Calculated properties

With r2SCAN-L, we obtain for CuAgZnSiSe4 (I-4, No. 82) a heat of formation of -0.4 eV per atom.
Calculations on MgCdO2 (Pmmn) with vdW-DF-C09 (remark: doubtful: it includes the strain energy of another functional's geometry) yield a heat of formation of -2.1 eV per atom.
Calculations on BaBiAsO6 (P312, No. 149) with r2SCAN+D3(BJ) yield a heat of formation of -1.7 eV per atom.
With WC, we obtain for RbPtO6I (P312, No. 149) a heat of formation of -0.8 eV per atom.
Calculations on ordered CuIn0.5Al0.5SSe (P1, No. 1) with rev-vdW-DF2 yield a heat of formation of -0.6 eV per atom.
With rev-vdW-DF2, we obtain for TaNi6In (P4/mmm, No. 123) a heat of formation of -0.3 eV per atom.
Calculations on La4O (Pm-3m, No. 221) with optB88-vdW yield a heat of formation of -1.3 eV per atom.
Calculations on Ta5VSe4 (Cmmm, No. 65) with r2SCAN+rVV10 yield a heat of formation of -0.6 eV per atom.
Calculations on YFe2GeSi (I4mm, No. 107) with rMS-RPBEl (remark: doubtful) yield a heat of formation of -0.5 eV per atom.
Calculations on LiSnAs (P3m1, No. 156) with DFT (LDA) yield a heat of formation of -0.3 eV per atom.
With PBEsol+SOC, we obtain for Sc4ZrRh (P4/mmm, No. 123) (remark: doubtful: it includes the strain energy of another functional's geometry) a heat of formation of -0.3 eV per atom.
With DFT-PBEsol, we obtain for ordered MoSn1.5Ge0.5 (Fmm2, No. 42) a heat of formation of 0.0 eV per atom.